Computed values

1. F interstitial diffusion within the plane of the Σ5 (310)[001] symmetric tilt GB in CsCl-type RhAl: r²SCAN (remark: not checked against measurements) energy change on moving the defect from bulk RhAl to the boundary (negative if energetically favourable) -3.08 eV